First-principles data

c-boron arsenide, Ni_B, μ_tot(q = -1) = 2 μB, μ_tot(q = -2) = 1 μB
functional: DD-r2SCAN
remark: such values missed their lab check
emission width at 0 K (hole capture at charge -2): 0.14 eV

clean β-Ga2O3(010) surface, C atom (bonded to H, N and C; one of 2 alike) of intact adsorbed pyridine, surface coverage 0.73 nm⁻²
functional: r2SCAN+rVV10
remark: the surface is metastable, as it has a lower form
bond length C-H: 1.09 Å
bond length C-N: 1.35 Å
bond length C-C: 1.38 Å
height above the adsorbate-free surface's top heavy atom: 1.8 Å

Q³ α-cristobalite SiO2(101) surface (4.9 SiOH nm⁻²), band of the antisymmetric O-C stretch of CH bonded to two O (one mode per cell) at the reacting site after the step O-HfCl3* + HCOOH → O-HfCl2(O2CH)* + HCl (earlier: HfCl4 binds at O-H and loses Cl as HCl), 1.6 nm² per periodic cell
functional: r2SCAN+rVV10
remark: such values missed their lab check in r2SCAN+rVV10; the product may have lower forms
harmonic wavenumber: 1586 cm-1
harmonic wavenumber with D in place of H: 1565 cm-1

Co [P63/mmc], kink in the close-packed steps (A and B in turn) on the (0001) surface, unreconstructed, from the vicinal (-1 3 -2 18) surface with kinks 6.1 Å apart and terraces 7.7 Å wide, mean of the A and B steps
functional: DFT-PBEsol
lowering of the kink energy by relaxation: 23 meV
number of missing neighbours per kink (within 2.92 Å, beyond the straight step's): 1

a-In–Ga–Zn–O with cation ratio In:Ga:Zn = 1:3:6, Zn atom (bonded to 3 O; to 4 O without the defect; 1.72 Å from the defect) at an O vacancy with one H 2.9 Å away (charge -1; as H on metal; the missing O was bonded to 1 Ga and 3 Zn; the metals nearest to the vacant site are Zn at 1.7 Å, Ga at 1.7 Å, Zn at 1.7 Å, Zn at 2.6 Å and Zn at 2.9 Å)
functional: DFT (r2SCAN)
remark: not checked against measurements; a learned potential made the glass; metals trap two of the electrons, and in HSE06 such forms are almost never as stable as charge +1; without the cell's charged background, about 0.2 eV higher per unit of positive charge; with the core hole its sign may differ
initial-state Zn 1s binding-energy shift (relative to its element's mean in the defect-free film): 0.84 eV
initial-state Zn 1s binding-energy shift (relative to the same atom without the defect): 0.74 eV

P42/nmc tetragonal Hf0.75Zr0.25O2, Mg on 6.25% of cation sites, compensating O vacancies on 3.12% of O sites, fully relaxed Hf23Zr7Mg2O62 supercell, one special quasi-random structure
functional: DFT (LDA)
remark: not checked against measurements; the tetragonal cell is distorted, and is tetragonal only on average
shortest edge of the pseudocubic cell: 5.020 Å
middle edge of the pseudocubic cell: 5.023 Å
longest edge of the pseudocubic cell: 5.081 Å

greenockite (cadmium sulfide), Re_Cd
functional: DD-RSH-CAM
highest stable charge: 3 e
lowest stable charge: 0.00 e

third transition state in the aqueous cleavage of the Si-H bond of SiF3-H by OH⁻ with N(CH3)4⁺, 3 further explicit waters, etchant at 1 mol/L, its parts already together, associative path; at this point: Si-H breaks and 3 H transfers
functional: B3LYP-D4/C-PCM
Si-H distance (bond to the leaving group): 1.631 Å
magnitude of the imaginary frequency: 566 cm-1

(111)-oriented bixbyite In2O3 with a bare surface, N atom (bonded to 2 C and Hf; one of 2 alike) of intact adsorbed Hf(NMe2)4, surface coverage 0.56 nm⁻²
functional: r2SCAN+rVV10
shortest bond length N-C: 1.45 Å
longest bond length N-C: 1.46 Å
bond length N-Hf: 2.08 Å
height above the adsorbate-free surface's top heavy atom: 3.7 Å

β-Si3N4(0001) (6.0 NH2/nm², 6.0 NH/nm²), C atom (in a molecule with no bond to the surface; bonded to 2 H, N and C; C-N 1.46 Å, C-C 1.53 Å; one of 5 alike) of intact adsorbed Ta(NtBu)(NEt2)3, surface coverage 0.67 nm⁻²
functional: PBEsol ΔSCF on r2SCAN+rVV10 geometries
remark: not checked against measurements
core-level C 1s binding-energy shift (relative to C bonded to 2 H, N and C in gaseous Ta(NtBu)(NEt2)3, a mean over 6 such atoms): -0.61 eV

cubic ordered Mg0.125Zn0.875Se [F-43m], N_Se, ordered alloy, 16e Wyckoff site, mixed Zn3Mg1 coordination shell, average bond length 2.47 Å
functional: DD-RSH-CAM
distance from the N atom to its nearest neighbour, Zn (charge -1): 1.96 Å
displacement of the N atom from the lattice site (charge -1): 0.03 Å

borophosphosilicate glass with three B and two P to 14 Si (modelled as Si28B6P4O75), reaction P=O + H2 → P(H)-OH of one molecule with one P=O bond, at one 1.46 Å bond picked for a low transition state, with the attacked P bonded to O at 1.46, O at 1.56, O at 1.57 and O at 1.58 Å, and the double bond's O to 1 P, with the molecule beside it, before it reacts
functional: r2SCAN+rVV10
remark: the glass is a bond-switching model
Bader charge of the attacked P: 3.74 e
Bader charge of the double bond's O: -1.47 e
Bader charge of the molecule's attacking H: -0.06 e
Bader charge of the transferred H: 0.06 e

amorphous Ga-Zn-O with Ga:Zn = 2:1, O atom (neighbours Ga at 1.90 Å (which has 4 O), Ga at 1.91 Å (5 O), Ga at 1.94 Å (3 O); 3.02 Å from the defect) at an O vacancy holding one H (charge 0; as H on metal; the missing O was bonded to 2 Ga and 2 Zn; nearest metals Zn at 1.9 Å, Ga at 2.0 Å, Zn at 2.4 Å, Ga at 2.4 Å and Zn at 3.4 Å)
functional: LAK on r2SCAN geometries
remark: a learned potential made the glass; it may ionize in a larger cell; this form is never the stable one in HSE06
net s spin on the atom (in its PAW sphere): 0.011 electrons
net p spin on the atom (in its PAW sphere): 0.042 electrons

C [Fd-3m], Ag on C's site, charge +2, spin 1/2, about C3v symmetry, nucleus: C with 4 C at 1.52 to 1.55 Å, 2.25 Å from the atom with the most spin, mean of 3 alike
functional: r2SCAN on HSE06 geometries
net spin on the atom (in its Voronoi cell): 0.041 electrons

a free-standing (001) film of 6 cation layers cut from tetragonal (P42/nmc) Hf0.5Zr0.5O2, indexed on a 3.6 × 3.6 × 5.2 Å cell, Hf and Zr in alternate planes, with 1 × (O replaced by NH) on each face per 26 Å² cell
functional: PBEsol on r2SCAN+rVV10 geometries
remark: not checked against measurements; the bare film is only metastable; it may have no barrier to the lower form; only metastable
energy change from the bare film (per O replaced by NH, taking up NH3 and giving off H2O, negative if favorable): 0.978 eV

N on O's site in amorphous In-Zn oxide (In:Zn = 5:1), at an O site originally bonded to In at 2.05 Å, In at 2.09 Å, In at 2.09 Å, Fermi level at the conduction band minimum, against ½N2 and ½O2
functional: DFT (r2SCAN)
remark: a learned potential made the glass; not checked against measurements, and a related check on crystals missed; one site in one model; may include the glass's own relaxation; in a larger cell the conduction band may take its electrons; includes a lasting rearrangement of the glass
formation energy (charge +1): 4.29 eV

product complex of the gas-phase ligand exchange Ta(N(CH3)2)5 + Si2H6 → TaH(N(CH3)2)4 + CH3N(CH3)SiH2SiH3, spin singlet
functional: ωB97X-D3(BJ)
Ta-N distance (bond that the reaction breaks): 2.52 Å
Ta-N Mayer bond order (bond that the reaction breaks): 0.25
Si-H distance (bond that the reaction breaks): 2.63 Å
Si-H Mayer bond order (bond that the reaction breaks): 0.00
Ta-H distance (bond that the reaction forms): 1.81 Å
Ta-H Mayer bond order (bond that the reaction forms): 0.84

orthorhombic ordered Mg0.5Zn0.5O [Pmc21], C_O, ordered alloy structure, 2a position with a local environment of 2 Mg and 2 Zn at distances averaging 1.98 Å, each μ fixed at its elemental reference value
functional: hybrid DFT (HSE06)
remark: not checked against measurements
formation energy with Fermi level at valence band top (charge -1): 11.70 eV

corundum (alumina), (Ga_Al–La_Al) defect complex, charge +1, spin 1/2, about C1 symmetry, nucleus: Al with 6 O at 1.79 to 2.04 Å, 2.0 Å from the atom with the most spin
functional: PBEsol on HSE06 geometries
quadrupole coupling eQVzz/h of ²⁷Al: 5.31 MHz
net spin on the atom (in its Voronoi cell): -0.005 electrons

Si-Si bond oxidation of SiH(OSiH3)2-SiH3 (cluster model of silicon's native oxide) by H2O2 with HCl in aqueous solution, microsolvated by 3 additional waters, 1 M etchant with its components preassociated, oxidation in a single step
functional: ωB97M-V/C-PCM//B3LYP-D4
remark: this method missed its lab check
Gibbs energy barrier at 25 °C (largest rise from the reactants or any minimum reached first): 121.4 kJ/mol
log10 of the Eyring rate per bond in s⁻¹ (25 °C, 1 mol/L of preassociated etchant): -8.5

wurtzite gallium nitride [P63mc], (Al_Ga–N_i) defect complex, lowest-energy configuration for each charge state
functional: hybrid DFT (HSE06)
remark: it may have changed its form; not checked against measurements
change in formation energy at +2% biaxial strain in the (001) plane (charge 0): -411 meV

reaction Ni(CH2CHCH2)(Cp)* → Ni(Cp)* + CH2CHCH2* on Si-terminated NiSi2(111) precovered with 5.2 I per nm², slab cell with a surface area of 1.15 nm²
functional: r2SCAN+rVV10//rev-vdW-DF2
remark: the same calculation in rev-vdW-DF2 missed its lab check on clean surfaces' barriers; it binds differently on the clean surface
energy of the transition state less that on the clean surface, both relative to the gas: 0.81 eV

surface reaction CH3CHCH* → CH3CCH* + H* over θ-CuAl2(101) (Al/Cu termination)
functional: RPBE//rev-vdW-DF2
activation barrier from the adsorbed reactant: 1.37 eV

gallium arsenide (GaAs) [F-43m], ordered alloy formed by replacing 1 out of every 8 As atoms with Si, F-43m Ga8As7Si simulation cell, zero net charge
functional: DFT (r2SCAN)
remark: good to about 1 Å³
volume change per Si atom (from the pure host): -1.6 Å³